Within DFT-r2SCAN, AuCuGe (space group I-4m2) is found to have a heat of formation of -0.02 eV/atom. TiFeLa2SiN3 (space group P21/m) was studied in DFT-r2SCAN, where its heat of formation equals -1.33 eV/atom. BiNb2O7 (space group Pc) was studied in r²SCAN+rVV10, where its heat of formation equals -2.39 eV/atom. Experimentally, AlPO4 (phase not stated) has a formation enthalpy of -1733 kJ/mol (298 K). Within DFT-r2SCAN, aluminum orthophosphate (space group I-4) is found to have a heat of formation of -2.55 eV/atom.